Simulation summary

SnPbGe2Si2 in P-1, triclinic
functional: vdW-DF2
remark: doubtful: it includes the strain energy of another functional's geometry
ΔE_mix vs. C2/m SnGeSi and C2/m PbGeSi: 7.843 meV per atom